Computed values

r2SCAN+rVV10 gives a neutral N atom on Si's site in bare Si(001)-2×1 in a supercell containing four dimers (1.18 nm² surface cell) (remark: this method missed its lab check; includes a rearrangement of the surface) an E_seg(9→1), top layer, negative = favourable of -2.38 eV, a layer-9-to-layer-3 segregation energy, inter-row position, negative values favour segregation of 0.16 eV, an energy change on moving the atom from the ninth to the third layer, beneath a dimer row of -1.46 eV, a segregation energy to the 4th atomic layer from the 9th, between the dimer rows (negative = energetically favored) of -0.03 eV, an E(layer 4, under a dimer row) − E(layer 9) of -1.62 eV and a segregation energy from the ninth to the sixth atomic layer, negative if favourable of 0.00 eV.
HSE06-D3(BJ)//r2SCAN+rVV10 gives a neutral Sn atom on Si's site in H-terminated 3C-SiC(001)-(2×1) (1.52 nm² surface cell) (remark: r2SCAN+rVV10 missed its lab check) an E_seg(9→1), top layer, negative = favourable of -1.36 eV, a layer-9-to-layer-3 segregation energy, inter-row position, negative values favour segregation of -0.19 eV and an energy change on moving the atom from the ninth to the third layer, beneath a dimer row of 0.02 eV.